Computed values

Nb2MoSi2 (space group P4/mbm), neutral Nb-on-Mo antisite, 30-atom cell, from the pure elements / LDA (remark: doubtful: it includes the strain energy of another functional's geometry) / ΔE$_f$ -0.54 eV
ZrRh6Ge4 (space group P-6m2), neutral Rh vacancy (5-fold site), 33-atom cell, from the pure elements / PET-OMat-S (machine-learned potential) / ΔE$_f$ 1.42 eV
Nb4 W3 (space group P1), neutral missing tungsten atom ($\mathrm{v_{W}}$) (next to 9 Nb and 5 W), 35-atom cell, W-rich / BEEF-vdW (remark: doubtful: it includes the strain energy of another functional's geometry) / ΔE$_f$ 3.39 eV
Al3 N8 Sc5 (space group P4mm), neutral missing nitrogen atom ($\mathrm{v_{N}}$) (site 5 of 6), 32-atom cell, from the pure elements / HSE06 (remark: doubtful: it includes the strain energy of another functional's geometry) / ΔE$_f$ 4.26 eV
Ag2 Cd1 Se1 Si1 Te3 (space group Cm), neutral missing silicon atom ($\mathrm{v_{Si}}$), 32-atom cell, from the pure elements / HSE06 (remark: doubtful: it includes the strain energy of another functional's geometry) / ΔE$_f$ 3.73 eV
Ga4 In1 N5 (space group Imm2), neutral missing gallium atom ($\mathrm{v_{Ga}}$) (site 2 of 2), 30-atom cell, from the pure elements / r²SCAN / ΔE$_f$ 7.44 eV
Ba3 Li1 Nb2 O9 (space group P-3m1), neutral helium interstitial ($\mathrm{He_{i}}$), 30-atom cell, from the pure elements / PBEsol (remark: doubtful: the cells may differ in a second way, such as a distortion that only some of them made, so their differences needn't come from the stated change) / ΔE$_f$ 0.16 eV
Bi1 Pd6 Ti1 (space group P4/mmm), neutral missing palladium atom ($\mathrm{v_{Pd}}$) (next to 2 Bi, 8 Pd and 2 Ti), 32-atom cell, from the pure elements / MS-B86bl (remark: doubtful: it includes the strain energy of another functional's geometry) / ΔE$_f$ 1.56 eV
Ga1 N4 Sc2 Y1 (space group R3m), neutral yttrium-on-gallium antisite defect ($\mathrm{Y_{Ga}}$) (site 2 of 2), 48-atom cell, from the pure elements / vdW-DF (remark: doubtful: it includes the strain energy of another functional's geometry) / ΔE$_f$ -2.66 eV
Se3 Si1 Te3 Y8 (space group R-3m), neutral silicon self-interstitial ($\mathrm{Si_{i}}$), 30-atom cell, from the pure elements / r2SCAN+SOC (remark: doubtful: it includes the strain energy of another functional's geometry) / ΔE$_f$ -2.77 eV
F2 Ni1 Pt1 (space group R-3m), neutral platinum-on-nickel antisite defect ($\mathrm{Pt_{Ni}}$), 36-atom cell, from the pure elements / PBEsol / ΔE$_f$ 4.40 eV
Cl3 Fr1 Tl2 (space group I4/mmm), neutral missing chlorine atom ($\mathrm{v_{Cl}}$) (next to 1 Fr and 5 Tl), 30-atom cell, from the pure elements / r2SCAN+rVV10 / ΔE$_f$ 3.58 eV
MoP (space group P63/mmc), neutral Mo vacancy, under +1% of biaxial strain in the (0001) plane, 36-atom cell, P-rich / PET-OMAD-S (machine-learned potential) / ΔE$_f$ 0.29 eV
Cl1 H2 Lu1 O2 (space group P2$_1$/m), neutral missing lutetium atom ($\mathrm{v_{Lu}}$), 24-atom cell, from the pure elements / r2SCAN+D3(BJ)-ATM (remark: doubtful: it includes the strain energy of another functional's geometry) / ΔE$_f$ 14.56 eV
Au2Ag2SnBi (space group I4mm), neutral Bi vacancy, 30-atom cell, from the pure elements / r²SCAN / ΔE$_f$ 0.89 eV
Ba4 Bi1 Se2 (space group I4$_1$/amd), neutral missing selenium atom ($\mathrm{v_{Se}}$), 28-atom cell, from the pure elements / AM05 (remark: doubtful: it includes the strain energy of another functional's geometry) / ΔE$_f$ 4.98 eV
Ge6 Si1 Sn1 (space group Cm), neutral missing germanium atom ($\mathrm{v_{Ge}}$) (site 10 of 12), 48-atom cell, from the pure elements / HSE06 (remark: doubtful: it includes the strain energy of another functional's geometry) / ΔE$_f$ 1.35 eV
Cu1 Pd2 Sn1 (space group P4/mmm), neutral missing copper atom ($\mathrm{v_{Cu}}$), 32-atom cell, from the pure elements / PBEsol / ΔE$_f$ 0.45 eV
C1 Mg1 Y3 (space group Pm-3m), neutral missing carbon atom ($\mathrm{v_{C}}$), 40-atom cell, from the pure elements / PET-MAD-S 1.6 (machine-learned potential) / ΔE$_f$ 1.46 eV
Hf2TaNbC4 (space group R-3m), neutral Ta vacancy, 32-atom cell, from the pure elements / SOGGA11 (remark: doubtful: it includes the strain energy of another functional's geometry) / ΔE$_f$ 7.51 eV
C3 V4 (space group Cmmm), neutral missing carbon atom ($\mathrm{Va_{C}}$) (site 2 of 2), 28-atom cell, V-rich / HSE06 (remark: doubtful: it includes the strain energy of another functional's geometry) / ΔE$_f$ -0.63 eV
Cs2 Hf1 Li2 Se4 (space group C222), neutral lithium-on-hafnium antisite defect ($\mathrm{Li_{Hf}}$), 36-atom cell, from the pure elements / HSE06 / ΔE$_f$ 5.80 eV
F3 Y1 (space group P-3c1), neutral missing fluorine atom ($\mathrm{v_{F}}$) (next to 6 F and 3 Y), 24-atom cell, F-rich / SevenNet-l3i5 (machine-learned potential) / ΔE$_f$ 5.87 eV
Mg2 Pb2 S3 Se1 (space group Pm), neutral selenium-on-sulfur antisite defect ($\mathrm{Se_{S}}$) (site 3 of 3), 32-atom cell, from the pure elements / HSE06 (remark: doubtful: it includes the strain energy of another functional's geometry) / ΔE$_f$ 0.14 eV